Simulation summary

Calculations on Co₂Ti₄Ge₅ (Ibam) with PBE yield a volume of 14.7 Å³/atom. With rev-vdW-DF2, we obtain for Al₂NP (P-6m2) a min. optical phonon freq. at Γ (imag. as negative) of -300.7 cm-1.